crystal	space group	system	theory	remark	initial-state W 4f core-level binding energy shift relative to the pristine crystal for an atom 4.0 Å from the defect center [eV]	initial-state S 2p core-level binding energy shift relative to the pristine crystal, averaged over 2 atoms at 4.5 Å from the defect center (lower value of 2 inequivalent site types at that distance) [eV]	S 2p BE(defective) − BE(pristine), initial state only, single atom, higher-valued of 2 kinds of site at 4.5 Å from the defect centre [eV]
2H-WS2	P63/mmc	Mo on W's site next to interstitial H, 2H polytype, at the measured lattice, charge +1	DFT (r2SCAN)	such values missed their lab check, which had only other elements	0.78	0.34	0.55